First-principles data

Nb3N2 [Immm, orthorhombic] | HSE | formation energy -1.0 eV atom⁻¹
MgSc2Si2 [P4/mbm, tetragonal] | r2SCAN with the coupling to phonons | Sommerfeld coefficient γ (r2SCAN, SOC-corrected where applicable) 4.25 mJ/(mol K²)
Zr4ScN4(001) [I4/m, tetragonal] | r²SCAN | work function 2.6 eV
Rb3TeSe2 [P-62m], (21-30) surface | r2SCAN+rVV10 (remark: may be polar) | surface energy γ 0.3 J m⁻²
AlCa3Ge3 [Imm2, orthorhombic], spin-orbit: if heavy | phonons alone in r2SCAN, at 300 K | resistivity due to phonon scattering at 300 K, calculated with the r2SCAN functional and any correction for spin-orbit interaction 87.75 μΩ·cm | electron MFP at 300 K (r²SCAN, incl. SOC correction if any) 3.6 nm
Sn2MgAs2 [Cmc21, orthorhombic] | r2SCAN+rVV10 | cell volume per atom 26 Å³ per atom
potassium pentavanadate [P31m, trigonal] | r2SCAN+rVV10 | bulk modulus 49 GPa
SnCu4Ge [Cmcm, orthorhombic] | r²SCAN | cell volume per atom 14 Å³ per atom
SnHgK2Te4 [I-42m, tetragonal], gap: HSE06, wavelength: 589, thickness: 500 | r²SCAN | theoretical Kane energy at the minimum direct band gap 0.68 eV
RuSbO4 [I41md, tetragonal] | Meep, on r2SCAN with the gap of HSE06 | dense L/S contrast of the mask 99.8 % | mask-induced best-focus difference between two pitches 15.8 nm
TlZr4C3 [P63/mmc, hexagonal] | r²SCAN | formation energy -0.9 eV atom⁻¹
HgCu2SiSe3S [Cm, monoclinic] | HSE | theoretical smallest direct gap 1.11 eV
Th3B2C3 [P2/m, monoclinic] | r²SCAN | electrical resistivity due to phonon scattering at 300 K in the direction of highest conductivity, calculated with r²SCAN 33.27 μΩ·cm
Ga4HgAs4S [Cm, monoclinic], temperature: 300 | Boltzmann equation in r2SCAN | average lattice thermal conductivity at 300 K (r2SCAN) 4.14 W m⁻¹ K⁻¹ | lowest directional κL at 300 K (r2SCAN, phonon BTE) 2.83 W m⁻¹ K⁻¹ | ratio of largest to smallest principal lattice thermal conductivity at 300 K from the phonon Boltzmann equation at the r²SCAN level 2.06 | mean relative spectral width of the phonon modes at 300 K from Boltzmann transport theory at the r²SCAN level 1.50 % | off-diagonal fraction κOD/κL at 300 K (BTE, r2SCAN) 3.00 %
Ra5Nb4O15 [P-3m1], temperature: 300, mass of: Ra, mass: 137.3 | Boltzmann equation in r2SCAN, with Ra's mass set to 137.3 | average lattice thermal conductivity at 300 K (BTE, r2SCAN) with the atomic mass of one element changed 1.48 W m⁻¹ K⁻¹ | largest eigenvalue of κ_lat (r2SCAN, phonon BTE, T = 300 K, one element's mass altered) 1.62 W m⁻¹ K⁻¹ | lowest directional κL at 300 K (r2SCAN, phonon BTE, mass of one element altered) 1.19 W m⁻¹ K⁻¹ | κ_lat anisotropy ratio (max/min) at 300 K from the r2SCAN phonon BTE with mass substitution on a single element 1.37 | orientationally averaged lattice thermal conductivity κl at 300 K with monoisotopic elements and mass substitution on one species (Peierls–Boltzmann equation, r2SCAN) 1.48 W m⁻¹ K⁻¹ | r²SCAN BTE mode-averaged phonon linewidth normalized by frequency at 300 K with mass substitution on one element 6.00 %
Ca3WO6 [P21/c] | r²SCAN | lattice thermal conductivity along the most conductive direction at 300 K (BTE, r2SCAN) 2.72 W m⁻¹ K⁻¹
ZnSc2O2 [I4/mmm] | r²SCAN | cell volume per atom 15 Å³ per atom
tetragonal BaTiO3 [P4mm], (210) surface | r²SCAN | surface energy γ 1.0 J m⁻²
Mg3In2S6 [R3] | r²SCAN | lattice thermal conductivity along the most conductive direction at 300 K (BTE, r2SCAN) 4.83 W m⁻¹ K⁻¹
CuIn2AsS2 [I-4m2], (001) surface | r²SCAN | surface energy γ 0.3 J m⁻²
Gd2S3-type Sc2O3 [Pnma], (100) surface | r²SCAN | surface energy γ 0.8 J m⁻²
WSi [P4/nmm] | the Boltzmann equation for a metal (on r2SCAN's electron-phonon coupling, with PBEsol's spin-orbit correction) | electron MFP at 300 K (r²SCAN, incl. SOC correction if any) 17.9 nm | phonon contribution to the electrical resistivity at 300 K 17.03 μΩ·cm | 300 K resistivity of 8-nm-wide square nanowires from r2SCAN, corrected for spin-orbit interaction where applicable 46.8 μΩ·cm | Drude relaxation time at 300 K (r2SCAN, with any spin-orbit correction) 29.5 fs | ρ_max/ρ_min over directions (r2SCAN, SOC-corrected where applicable) 1.02 | electrical resistivity due to phonon scattering at 300 K in the direction of highest conductivity (r²SCAN plus any spin-orbit coupling correction) 16.90 μΩ·cm
alpha-ThSi2-type lanthanum disilicide | r²SCAN | G 42 GPa | elastic modulus 107 GPa
AgGa(SeO4)2 [C2/m] | HSE | magnetic moment 0.0 Bohr magnetons per atom
hafnium(IV) oxide [Pca21, orthorhombic], gap: G0W0, wavelength: 532, thickness: 500 | r2SCAN with independent particles and G0W0's gap, at 532 nm | refractive index n at 532 nm (below the direct band gap) 2.10 | Δn at 532 nm (for hν < direct Eg) 0.050
FeAsTe [P21/c] | AMSET without the carriers' screening of phonons (r2SCAN's bands fitted to HSE06's, with spin-orbit coupling) | μn at 300 K from AMSET 46 cm²/Vs | AMSET power factor at 300 K and optimal electron doping 56.0 μW/(cm K²) | AMSET thermopower at n = 10¹⁹ cm⁻³ and T = 300 K -468 μV K⁻¹ | maximum n-type thermoelectric figure of merit at 300 K for an assumed κL 0.83 | AMSET-calculated n-type mobility at 300 K along the axis with the second-highest mobility 52 cm²/Vs | electron POP scattering rate at 300 K (undoped crystal) 22.1 per ps
Hg2GeSiP4 [I-4, tetragonal] | HSE | magnetic moment 0.0 Bohr magnetons per atom
Cu2InBS4 [I-4] | HSE | magnetic moment 0.0 Bohr magnetons per atom
ZnCdS2 [P-4m2, tetragonal] | r²SCAN | r2SCAN-BTE κl ∥ a at 300 K 14.39 W m⁻¹ K⁻¹ | b-axis lattice thermal conductivity at 300 K from the Boltzmann transport equation with r2SCAN 14.39 W m⁻¹ K⁻¹ | c-axis κ_lat at 300 K from first-principles Boltzmann transport (r²SCAN) 13.32 W m⁻¹ K⁻¹ | thermal-conductivity-weighted median phonon mean free path at 300 K from r2SCAN BTE calculations 168.6 nm | lattice contribution to the thermal conductivity at 300 K (directional average, single isotope per element, r2SCAN + BTE) 14.95 W m⁻¹ K⁻¹ | four-phonon scattering rate of heat-carrying phonons normalized to their total rate at 300 K (Boltzmann equation, r2SCAN functional) 22.8 %
Al2SbAs(103) [I-42d, tetragonal] | r²SCAN | surface energy γ 0.9 J m⁻²
AlMnEr(001) [Imma, orthorhombic] | r²SCAN | surface energy γ 1.6 J m⁻²
CaLi2Br4 [Cmmm, orthorhombic] | r²SCAN | G 12 GPa | elastic modulus 29 GPa